When a neutral N vacancy (next to 2 N, 3 Ti and 3 Zr) in HfZr2TiN4 (P3m1) (32-atom cell, from the pure elements) is calculated with DFT (PBEsol), the formation enthalpy is 3.2 eV. When SnPbSi<sub>8</sub>Ge<sub>8</sub>C<sub>2</sub> (P1, #1) is calculated with r2SCAN meta-GGA, the V/N is 20 Å³/atom. We ran HSE06+D3(BJ) on substitutional aluminum on the palladium site in PdNb<sub>2</sub>S<sub>4</sub>Se<sub>2</sub> (C2/m, #12) (site fraction 1/5) and found that its substitutional energy is -0.4 eV. When a neutral Al vacancy in Cu3AlTe4 (I-42m) (32-atom cell, from the pure elements) is calculated with DFT (PBEsol), the formation enthalpy is 2.4 eV. When Pb substituting for Mg in MgYPd2 (P4/mmm) (1 in 8) is calculated with r2SCAN meta-GGA, the substitutional energy is 0.8 eV. We ran r²SCAN-L on substitutional sodium on the tantalum site (6-fold site) in ε-tantalum nitride (P-62m, #189) (site fraction 1/18) (remark: doubtful: it includes the strain energy of another functional's geometry) and found that its substitutional energy is 2.5 eV. We ran vdW-DF3-opt1 on the (1 0 0) face of NbRhPtCu (I-4m2, #119) (3.9 Å slab) and found that its electron work function is 5.2 eV. When the (1 0 0) face of Cs<sub>2</sub>OsO<sub>2</sub>Cl<sub>4</sub> (I4/mmm, #139) (10.8 Å slab) is calculated with DFT (PBEsol), the surface formation energy is 0.1 J m⁻². We ran r2SCAN meta-GGA on the (1 1 0) face of NbPdZn<sub>2</sub> (P4/mmm, #123) (4.1 Å slab) and found that its surface formation energy is 1.6 J m⁻². We ran DFT (PBEsol) on a neutral vacancy on the niobium sublattice in Nb<sub>4</sub>NiGa (P4/mcc, #124) (simulation box of 24 atoms) and found that its DOS near E<sub>F</sub> (about ±0.4 eV) is 0.924 states/eV per atom. We ran rVV10 on a freestanding sheet of TiMo<sub>2</sub>S<sub>5</sub>Se (Cm, #8) (thickness 1 layer) and found that its cleavage energy E<sub>cl</sub> is 0.5 J m⁻². We ran optB88-vdW on the (1 1 0) face of Ba<sub>5</sub>AgZn<sub>4</sub> (P4/mmm, #123) (11.3 Å slab) (remark: doubtful: it includes the strain energy of another functional's geometry) and found that its surface formation energy is 0.7 J m⁻². We ran PET-OMat-S (machine-learned potential) on the (1 1 0) face of TiNiZnIn (F-43m, #216) (6.6 Å slab) and found that its surface formation energy is 1.0 J m⁻². When substitutional carbon on the nitrogen site (site 2 of 2) in Hf<sub>5</sub>N<sub>4</sub> (R-3m, #166) (site fraction 1/16) is calculated with r²SCAN+rVV10, the substitutional energy is 1.2 eV. We ran r2SCAN meta-GGA on the (010) surface of Pd6AuSb2 (C2/m) (8.3 Å film) and found that its surface formation energy is 1.1 J m⁻². When Ag4Ni5 (C2/m) is calculated with EAM (force field), the V/N is 14 Å³/atom. We ran SCAN+rVV10 on Sc<sub>3</sub>Ag<sub>3</sub>Te<sub>2</sub>Se<sub>4</sub> (C2/m, #12) and found that its formation energy per atom is -1.1 eV per atom. When HgTeCl (P-1, #2) is calculated with HSE06+D3, the computed band-gap energy is 1.3 eV. When neutral antisite hafnium on the copper sublattice (site 4 of 4) in HfCu<sub>8</sub>In<sub>3</sub> (P3m1, #156) (simulation box of 36 atoms) is calculated with HSE06 hybrid DFT, the DOS near E<sub>F</sub> (about ±0.4 eV) is 0.315 states/eV per atom. When substitutional copper on the nickel site in Sc<sub>3</sub>Ni<sub>4</sub>Ge<sub>2</sub>Si<sub>2</sub> (Immm, #71) (12.5% Cu substitution) is calculated with r2SCAN meta-GGA, the lattice parameter a is 3.851 Å, the unit-cell edge length b is 6.479 Å, the c is 12.82 Å, the average nearest-neighbor distance at the 10-coordinate dopant site is 2.612 Å and the volume change per atom is 0.708 %. We ran r2SCAN meta-GGA on the (1 0 0) face of ordered Zr<sub>0.5</sub>Ti<sub>0.5</sub>Si<sub>2</sub> (Pmma, #51) (3.6 Å slab) (remark: doubtful) and found that its DOS near E<sub>F</sub> (about ±0.2 eV) is 0.527 states/eV per atom. When the (1 1 1) face of cubic zirconium trialuminide (9.4 Å slab) is calculated with DFT (PBEsol), the computed band-gap energy is 0.0 eV. Measurements on bulk ZrAl3 (tetragonal, I4/mmm) find a band gap of 0 eV (a metal, no gap). We ran DFT (PBEsol) on a neutral vacancy on the aluminum sublattice in CaMgZn<sub>2</sub>Al (I-4m2, #119) (simulation box of 25 atoms) and found that its DOS near E<sub>F</sub> (about ±0.4 eV) is 0.492 states/eV per atom. We ran r²SCAN+D3(BJ)-ATM on MgSc2InN (P4/mmm) and found that its DOS near E<sub>F</sub> (about ±0.4 eV) is 0.197 states/eV per atom. When a neutral F vacancy in ZnBe2BaB2O6F2 (P-3) (supercell size: 42 atoms) is calculated with B3LYP, the computed largest gap near E<sub>F</sub> is 4.555 eV, the computed E<sub>LUMO</sub> − E<sub>HOMO</sub> is 2.074 eV, the net μ<sub>spin</sub> per cell is 1 Bohr magnetons and the highest spin moment of any atom is 0.103 Bohr magnetons. We ran mBEEF on the (100) surface of SrMgPd2Ga (I-4m2) (4.2 Å film) and found that its electron work function is 3.2 eV. When substitutional bismuth on the hafnium site in CaLa<sub>2</sub>HfO<sub>6</sub> (R3, #146) (site fraction 1/4) is calculated with DFT (PBEsol), the net μ<sub>spin</sub> per cell is 1 Bohr magnetons and the highest spin moment of any atom is 0.156 Bohr magnetons. We ran DFT (PBEsol) on a neutral vacancy on the phosphorus sublattice (site 1 of 6) in GaB<sub>2</sub>P<sub>3</sub> (Cm, #8) (simulation box of 24 atoms) (remark: doubtful: the moment doesn't fit the electron count, so bands are partly filled on this k-mesh) and found that its computed E<sub>LUMO</sub> − E<sub>HOMO</sub> is 0.000 eV. When the (10-10) face of PdNi<sub>3</sub> (R-3m, #166) (3.7 Å slab) is calculated with EAM (force field), the surface formation energy is 1.9 J m⁻². We ran r2SCAN meta-GGA on substitutional hafnium on the vanadium site in VCo<sub>3</sub> (Pm-3m, #221) (site fraction 1/8) and found that its DOS near E<sub>F</sub> (about ±0.4 eV) is 0.841 states/eV per atom. When Ga<sub>3</sub>B<sub>15</sub>P<sub>16</sub>O<sub>2</sub> (Cm, #8) (dopants on nearby sites) is calculated with r2SCAN meta-GGA, the DOS near E<sub>F</sub> (about ±0.4 eV) is 0.037 states/eV per atom. When the (101) surface of EuFe2Si2 (I4/mmm) (7.3 Å film) is calculated with PET-OMat-S (machine-learned potential), the surface formation energy is 1.7 J m⁻².